Calculated properties

At the DD-PBE0 on HSE06 geometries level, a defect pair of a silicon antisite on the carbon site and a vanadium substitutional on silicon in 4H-SiC in P6_3mc (4H polytype, charge 0, spin 1/2, on the quasi-cubic site of C and the quasi-cubic site of Si, about C1 symmetry, nucleus: Si with 3 Si at 2.18 to 2.19 Å and 1 V at 2.28 Å, part of the defect, 2.28 Å from the atom with the most spin) shows a net spin on the atom (in its Voronoi cell) of -0.007 electrons. According to PBEsol on HSE06 geometries, the aluminum–niobium complex (Al_{Hf}–Nb_{Hf}) in monoclinic HfO2 (charge +1, spin 1/2, about C1 symmetry, nucleus: Al with 6 O at 1.84 to 2.09 Å, part of the defect, 2.07 Å from the atom with the most spin) (remark: a lower, rearranged state exists) has a net spin on the atom (in its Voronoi cell) of -0.006 electrons.